First-principles data

When a surface Ti atom (bonded to 5 O, and to S of the adsorbate; 0.7 Å below the adsorbate-free surface's top heavy atom) beside intact adsorbed H2S on bare (101) surface of anatase TiO<sub>2</sub> (surface coverage 0.86 nm⁻²) is calculated with HSE06 ΔSCF on r2SCAN+rVV10 geometries (remark: its lab check passed, but had no case like this; less sure for a transition metal in a compound), the titanium 2p3/2 core-electron binding energy shift (ΔCEBE) from the same level in the substrate is -0.13 eV.

We ran r2SCAN ΔSCF on r2SCAN+rVV10 geometries on a surface Ti atom (bonded to 5 N, and to C of the adsorbate; 0.1 Å below the adsorbate-free surface's top heavy atom) beside intact adsorbed CH2 on bare TiN(100) (coverage 0.86 per nm²) (remark: its lab check passed, but had no case like this) and found that its titanium 2p3/2 core-electron binding energy shift (ΔCEBE) from the same level in the substrate is 0.18 eV, its initial-state Ti 2p3/2 chemical shift referenced to the substrate signal is 0.11 eV and its Ti 2p3/2 XPS shift due to final-state effects, measured from the substrate's own peak is 0.07 eV.

When a surface Ti atom (bonded to H and 8 Si, and to C and Zn of the adsorbate; 0.1 Å above the adsorbate-free surface's top heavy atom; one of 2 alike) beside intact adsorbed ZnMe2 on bare C54-TiSi2(001) (coverage 0.64 per nm²) is calculated with PBEsol ΔSCF on r2SCAN+rVV10 geometries (remark: its lab check passed, but had no case like this; the thin slab distorts; the surface is metastable, as it has a lower form), the titanium 2p3/2 core-electron binding energy shift (ΔCEBE) from the same level in the substrate is 0.68 eV.